DFT results

formula	space group	system	theory	remark	result	experiment
monoclinic TiMo8 (100)	C2/m	12.0 Å thin film	HSE	-	work function 3.90 eV	-
Cd3Mg3Se5Te	Cm	-	HSE	-	calculated band gap 2.09 eV	-
tetragonal Ni8Sb (100)	I4/mmm	11.3 Å thin film	HSE12s	doubtful	work function 3.91 eV	-
2H-WS2	P63/mmc	-	r²SCAN50	-	calculated widest gap near the Fermi level 3.622 eV; calculated gap between filled and empty levels 3.622 eV	band gap 1.35 eV (indirect)
CePtSi	I41md	(100) surface, 10.2 Å film	GAM	doubtful: it includes the strain energy of another functional's geometry	surface energy 1.19 J/m2	-
Hf2NiC	Cmcm	(001) surface, 10.1 Å film	HSE	-	work function 3.68 eV	-
CaRh2GaGe	I4mm	-	HSE	doubtful: it includes the strain energy of another functional's geometry	formation energy -0.91 eV/atom	-
orthorhombic zinc metastannate	Pnma	-	r²SCAN	-	volume 11.1 Å³/atom	-
orthorhombic MoAlO4	Cmmm	-	r²SCAN	-	lattice constant a 6.324 Å; lattice constant b 6.609 Å; lattice constant c 2.830 Å; density 5.248 g/cm³; mean distance to the nearest neighbour 1.893 Å; mean distance from Mo to its 6 nearest neighbours 1.969 Å	-
Ga8Te5S3	P3m1	Se substituting for S (site 2 of 3), 1 in 9	r²SCAN+rVV10	-	substitution energy 0.06 eV	-
In3Ga4P5As2	Cm	neutral Ga-on-P antisite (site 2 of 5), 42-atom cell, from the pure elements	vdW-DF3-opt2	doubtful: it includes the strain energy of another functional's geometry	formation energy 1.86 eV	-
tetragonal ScTi2Al4	I4/mmm	neutral antisite Al on the Ti sublattice (Al_Ti), 28-atom host supercell	r²SCAN	-	mean outward shift of the defect site's first shell of neighbours 0.011 Å; largest shift of a host atom 0.052 Å	-